First-principles data

IrNiSi4 (R-3m, No. 166), Zn_Si (4-fold site), 1 of 16 replaced by r2SCAN+SOC => substitution energy 0.43 eV
U3As4 (I-43d, No. 220), Nb_U, 1 of 12 replaced by PBEsol+D3(BJ) (remark: doubtful: it includes the strain energy of another functional's geometry) => substitution energy 0.59 eV
Li2CrF6 (P42/mnm, No. 136), Pd_Li, 1 of 8 replaced by DFT-r2SCAN (remark: doubtful) => substitution energy 4.21 eV
AsP3 (R3, No. 146), Si_As, 1 of 18 replaced by PET-OMat-S (machine-learned potential) => substitution energy 0.29 eV
Sr2Pd4GeAs3 (C222, No. 21), Na_Sr, 1 of 6 replaced by r2SCAN+rVV10 => substitution energy 2.18 eV
YNi3 (C2/m, No. 12), Ta_Y (16-fold site), 1 of 9 replaced by DFT-r2SCAN => substitution energy 0.96 eV
isoferroplatinum (FePt3), Zr_Fe, 1 of 8 replaced by PET-OMat-S (machine-learned potential) (remark: not the ground state) => substitution energy -3.03 eV
SrAuAs (P63/mmc, No. 194), S_As, 1 of 8 replaced by PET-OMat-S (machine-learned potential) => substitution energy -0.18 eV
BaBi2Al2O7 (R32, No. 155), Ge_Bi, 1 of 8 replaced by DFT-r2SCAN => substitution energy -0.24 eV
LaY4Cu5 (P4/mmm, No. 123), Zr_Y (site 2 of 2), 1 of 16 replaced by DFT-PBEsol => substitution energy 0.32 eV
PdNi4AlP (P4/mmm), Ge substituting for Al, 1 in 4 by DFT-HSE06 => substitution energy 1.27 eV
D022 titanium trialuminide, Zr_Al (site 1 of 2), 1 of 27 replaced by PET-OMat-S (machine-learned potential) => substitution energy 0.43 eV
WNbS4 (P-6m2, No. 187), Fe_Nb, 1 of 4 replaced by rev-vdW-DF2 => substitution energy 1.51 eV
BaAu3Ge (C2/m, No. 12), Sb_Ge, 1 of 6 replaced by DFT (LDA) (remark: doubtful: it includes the strain energy of another functional's geometry) => substitution energy 0.23 eV
cubic boron arsenide, Pd_B, 1 of 27 replaced by DFT-PBEsol (remark: doubtful) => substitution energy 2.18 eV
Nb4W2C5 (C2, No. 5), Se_C (site 4 of 5), 1 of 15 replaced by MACE-MPA-0 (machine-learned potential) => substitution energy 2.38 eV
RbP2H3O6 (P-1, No. 2), Se_P (site 2 of 2), 1 of 4 replaced by DFT-PBEsol => substitution energy 5.64 eV
ZnGa3Al12 (P4/mmm), Ge substituting for Al (site 3 of 5), 1 in 24 by DFT-r2SCAN => substitution energy 0.68 eV
Mg3Ir2ZnSi2 (P3m1, No. 156), Mn_Mg (next to 4 Ir, 4 Mg and 3 Si), 1 of 12 replaced by optB88-vdW (remark: doubtful: it includes the strain energy of another functional's geometry) => substitution energy 1.00 eV
CaLaAgSi3 (Fmmm), As substituting for Si (site 1 of 2), 1 in 12 by PET-OMat-S (machine-learned potential) => substitution energy -0.10 eV
Au2CuIn2Sn (P-4m2, No. 115), Cd_In (4-fold site), 1 of 8 replaced by BEEF-vdW (remark: doubtful: it includes the strain energy of another functional's geometry) => substitution energy 0.14 eV
Ti3Nb3Ge4 (C2, No. 5), Sb_Ge (site 2 of 3), 1 of 12 replaced by r2SCAN+SOC (remark: doubtful: it includes the strain energy of another functional's geometry) => substitution energy 1.31 eV
MgCd2SeTe2 (Imm2, No. 44), Hg_Cd (next to 2 Se and 2 Te), 1 of 10 replaced by r2SCAN+D3(BJ)+SOC (remark: doubtful: it includes the strain energy of another functional's geometry) => substitution energy 0.81 eV
Pd3Au3Ga2 (P-62m, No. 189), Zn_Pd, 1 of 9 replaced by DFT-HSE06 (remark: doubtful) => substitution energy 0.79 eV
Y3InS (Cmcm, No. 63), Se_S, 1 of 6 replaced by DFT-r2SCAN => substitution energy 0.78 eV
Fe5GaP (P4/mmm, No. 123), Mn_Fe (12-fold site), 1 of 20 replaced by DFT-HSE06 (remark: doubtful) => substitution energy 0.35 eV
Hf2Pt2S3Se5 (P3m1, No. 156), Ta_Hf (site 2 of 2), 1 of 8 replaced by r2SCAN+D3(BJ) => substitution energy 2.25 eV
CsZn4As3 (P4/mmm), Ra substituting for Cs, 1 in 4 by OFR2 (remark: doubtful: it includes the strain energy of another functional's geometry) => substitution energy -0.59 eV
Zr3CuAl3Ge2 (P-62m, No. 189), Ga_Ge, 1 of 6 replaced by DFT-PBEsol => substitution energy 0.22 eV
HfRhAs (Pnma), Ga substituting for As, 1 in 8 by optB88-vdW (remark: doubtful: it includes the strain energy of another functional's geometry) => substitution energy 0.47 eV
MoSi2-type Ti2Pd, Re_Pd, 1 of 9 replaced by PET-OMat-S (machine-learned potential) => substitution energy 0.47 eV
cubic SrTiO3 (Pm-3m), Zn substituting for Ti, 1 in 8 by DFT-PBEsol => substitution energy 8.68 eV